ordered Ti2Al0.5Ga0.5C (space group P-3m1, No. 164), 2/2 superlattice / DFT (PBE) / density of states within about 0.4 eV of the Fermi energy 0.385 states/eV per atom
CdF2, 2D form, bilayer, 180° twist, F on top of F / HSEsol / EA 4.81 eV
ordered In0.5Ga0.5S0.5Se0.5, 2D form, 2L, θ = 180°, Se-over-hollow registry / HSE06@PBE / valence band maximum below the vacuum level 6.27 eV
ordered In0.5Al0.5ScO3 (space group R3, No. 146) / MACE-MPA-0 (machine-learned potential) / elastic tensor component C44 80.45 GPa / ω_max(Γ) of the simulation cell 634.0 cm⁻¹ / Poisson's ratio from the Hill-averaged bulk and shear moduli 0.296 / longitudinal acoustic velocity (polycrystalline average) 7.713 km/s / transverse wave speed c_T in a polycrystalline solid 4.153 km/s / elastic Debye temperature θ_D 613.5 K